Simulation summary

1. HfZrO$_4$ (space group P2$_1$), silicon interstitial (Si$_{i}$), an ordered alloy: r2SCAN with HSE06 band edges (remark: a lower state may be missing; an unsure finite-size correction; the host's gap may be too narrow) transition level above valence band (+4/+2) 3.85 eV, transition level below conduction band (+4/+2) 1.86 eV
2. wurtzite AlN (space group P6$_3$mc), oxygen interstitial (O$_{i}$), in its lowest form at each charge: hybrid DFT (HSE06) (remark: not checked against measurements) transition level above valence band (0/-2) 3.33 eV, pressure coefficient of the transition level's height above the valence band (0/-2) 4 meV/GPa, pressure coefficient of the transition level's depth below the conduction band (0/-2) 39 meV/GPa
3. sinoite (Si$_2$N$_2$O), aluminum incorporated on the silicon sublattice (AlSi), net spin 2 μB at charge +1 and 1 μB at charge 0: DD-r2SCAN transition level above valence band (+1/0) 0.89 eV, transition level below conduction band (+1/0) 7.16 eV
4. monoclinic HfO$_2$ (space group P2$_1$/c), tantalum interstitial (Ta$_{i}$), net spin 1 μB at charge 0 and 0 μB at charge -1: hybrid DFT (HSE06) transition level above valence band (0/-1) 5.03 eV, transition level below conduction band (0/-1) 0.69 eV
5. 3C-SiC, oxygen incorporated on the carbon sublattice (OC), in its lowest form at each charge: DFT (r2SCAN) (remark: one charge would lose its carrier to a band; not checked against measurements) transition level above valence band (+1/0) 1.87 eV, pressure coefficient of the transition level's height above the valence band (+1/0) 9 meV/GPa, pressure coefficient of the transition level's depth below the conduction band (+1/0) -12 meV/GPa
6. Ti interstitial within a freestanding 2H-WSe$_2$ monolayer: hybrid DFT (HSE06) (remark: the same atoms are lower as another defect; such values missed their lab check) transition level above valence band (-1/-2) 2.48 eV, transition level below conduction band (-1/-2) -0.40 eV, transition level relative to the vacuum level (-1/-2) -2.99 eV
7. low quartz (SiO$_2$), iron incorporated on the silicon sublattice (FeSi): r2SCAN with HSE06 band edges (remark: less sure for a partly filled d or f shell; the host's gap may be too narrow; this method missed its lab check) transition level above valence band (+1/0) 1.18 eV, transition level below conduction band (+1/0) 6.61 eV, transition level above valence band (0/-1) 2.91 eV, transition level below conduction band (0/-1) 4.88 eV
8. hafnon (HfSiO$_4$), phosphorus incorporated on the hafnium sublattice (PHf): hybrid DFT (HSE06) (remark: the host's gap may be too narrow; this method missed its lab check) transition level above valence band (+1/-1) 2.80 eV, transition level below conduction band (+1/-1) 4.41 eV
9. free-standing 1T-ZrS$_2$ monolayer with an H interstitial inside the layer: rev-vdW-DF2 (remark: a shallow level, mostly set by the cell's size; depends on the cell's size; the same atoms are lower as another defect; one charge is never the lowest in HSE06 (negative U); such values missed their lab check) transition level above valence band (+1/0) 0.92 eV, transition level below conduction band (+1/0) 0.22 eV, transition level relative to the vacuum level (+1/0) -5.68 eV
10. Nb on W's site in free-standing monolayer WS2 (2H) under 2% biaxial compression: rev-vdW-DF2 (remark: depends on the cell's size; a carrier spreads over the cell; such values missed their lab check) transition level above valence band (0/-1) 0.49 eV, transition level below conduction band (0/-1) 1.39 eV, transition level relative to the vacuum level (0/-1) -5.36 eV
11. N on S's site beside N on S's site across the layer in free-standing monolayer 2H-MoS2: rev-vdW-DF2 (remark: such values missed their lab check) transition level above valence band (0/-1) 1.42 eV, transition level below conduction band (0/-1) 0.31 eV, transition level relative to the vacuum level (0/-1) -4.74 eV, transition level above valence band (-1/-2) 1.80 eV, transition level below conduction band (-1/-2) -0.07 eV, transition level relative to the vacuum level (-1/-2) -4.36 eV
12. C40 MoSi$_2$, magnesium interstitial (Mg$_{i}$): r2SCAN with HSE06 band edges (remark: an unsure finite-size correction; a charge may not be stable; a lower state may be missing; this method missed its lab check) transition level above valence band (+2/+1) 0.17 eV, transition level below conduction band (+2/+1) 0.36 eV